First-principles data

Compound  Space group  Functional  Result
monoclinic BiMnGeO5  C2/c, no. 15  r2SCAN+U shifted to the HSE06 gap  refractive index nb at 589 nm 2.18; real part of the refractive index at 589 nm with the electric field 9° off the a axis 2.22; index of refraction at 589 nm almost perpendicular to the ab-plane 2.28
BaSrPt2Sn4  Amm2  r²SCAN  mean imaginary part of the interband dielectric function from 800 to 2500 nm 20
orthorhombic SrPdCuZn2  Imm2, no. 44  r²SCAN  G 14.7 GPa; elastic modulus (E) 41.1 GPa; ν 0.40; density ρ 6.69 g/cc; bulk modulus (K) 68.5 GPa; universal anisotropy 0.95
cubic MgNi  Fd-3m, no. 227  r²SCAN  average atomic basin volume of magnesium from Bader analysis 7.4 Å3; average atomic basin volume of nickel from Bader analysis 22.1 Å3